compound, system, theory, remark, thermodynamically stable charge state with E_F at the 4H-SiC valence band maximum [e], stable charge q for a Fermi energy at the 4H-SiC conduction-band edge [e]
an O vacancy near the interface of SiO2 on 4H-SiC(11-20), "2.0 Å into the amorphous SiO2 from interface 1, at a site bonded to 2 Si", TASK, one site in one model; shallow levels aren't counted; the defect moves or rebonds away from this site; a nearby site is lower; a lower state of another sort isn't counted, 0.00, -2